First-principles data

[DFT-PBEsol] tetragonal Y2ScGe2 in #127, (100) face, film 3.6 angstroms in thickness: electron work function = 3.10 eV
[DFT-PBEsol] tetragonal SrRh2Sn2 in #139, (100) face, film 6.6 angstroms in thickness: electron work function = 3.84 eV
[DFT (LDA)] SnGeBi4Te8 in Cm, sheet, 2 layers (remark: doubtful): electron work function = 5.37 eV
[optB88-vdW] HfZr2Se3Te3, isolated sheet: electron work function = 5.16 eV
[DFT-PBEsol] tetragonal SrAg2Zn2 in #129, (100) face, film 8.9 angstroms in thickness: electron work function = 3.53 eV
[r2SCAN+rVV10] rhombohedral IrCo2NiGa4 in #166, (11-20) face, film 10.3 angstroms in thickness: electron work function = 4.91 eV
[DFT (r2SCAN)] tetragonal SnTe3 in #129, (110) face, film 9.3 angstroms in thickness (remark: doubtful): electron work function = 4.46 eV
[DFT (r2SCAN)] rhombohedral TaW6 in #148, (10-10) face, film 6.8 angstroms in thickness: electron work function = 4.56 eV
[hybrid DFT (HSE06)] monoclinic SrCa2Cu9 in #12, (100) face, film 4.2 angstroms in thickness (remark: doubtful): electron work function = 3.14 eV
[DFT-PBEsol] tetragonal CoPdZn2 in #123, (110) face, film 4.1 angstroms in thickness: electron work function = 4.47 eV
[DFT-PBEsol] BaB6 in Pm-3m, (311) surface, 6.4 Å film: electron work function = 3.52 eV; vs measured: BaB6 (Pm-3m): work function = 3.45 eV (Richardson constant 16 A/cm2K2)
[HISS] rhombohedral CaAg2Ga in #166, (10-10) face, film 7.8 angstroms in thickness: electron work function = 3.59 eV
[DFT (LDA)] cubic YScAgCu in #216, (110) face, film 4.8 angstroms in thickness: electron work function = 2.79 eV
[AM05] Au3GaSn in P21/m, (001) surface, 8.6 Å film: electron work function = 4.17 eV
[hybrid DFT (HSE06)] Co3Ni in Pmmn, (001) surface, 12.8 Å film (remark: doubtful: the run may have ended in a false, metastable or unconverged electronic or spin state): electron work function = 4.79 eV
[hybrid DFT (HSE06)] Y5NiAu4 in P4/mmm, (101) surface, 10.3 Å film: electron work function = 3.56 eV